vdW-DF3-opt2 predicts that tetragonal Ta4BaC6 [P4/mmm, tetragonal] has a V/N of 15 Å3/atom. MS2 predicts that tetragonal BeNaSb [P4/nmm, tetragonal] (on the lattice of NaBeAs) has a CBM effective mass of 0.45 mₑ. rSCAN predicts that orthorhombic Zn2CdMgO4 [Cmmm, orthorhombic] (remark: doubtful: it includes the strain energy of another functional's geometry) has a formation enthalpy of -1.8 eV per atom. PBEsol gives orthorhombic Pd3Ni [Cmmm, orthorhombic] a ρ of 11.46 g/cm^3, a mean NN distance of 2.680 angstrom, a cell length a of 5.361 angstrom, a unit-cell parameter b of 7.543 angstrom, a lattice parameter c of 2.709 angstrom and a Ni-site bond length averaged over the 12 nearest neighbours of 2.685 angstrom. HSE06+D3 predicts that tetragonal CS2 [P42/mnm, tetragonal] (+2.25% biaxial strain in the (001) plane, other dimensions held) has a calculated lowest direct bandgap of 4.169 eV. vdW-DF-C09 gives tetragonal Cu3Ti2 [I4/mmm, tetragonal] a magnetic moment of 0.1 Bohr magnetons per atom. WC gives Au5In2Sn2 [P-3m1] a calculated bandgap of 0.0 eV. SevenNet-0 (machine-learned potential) gives LaAlRu2O6 [R3] a Voigt–Reuss–Hill shear modulus of 52.03 GPa, a Young's modulus (Voigt–Reuss–Hill average) of 141.5 GPa, an elastic tensor component C11 of 254.8 GPa, an elastic tensor component C12 of 161.3 GPa, an elastic tensor component C13 of 120.7 GPa and an elastic tensor component C33 of 213.7 GPa.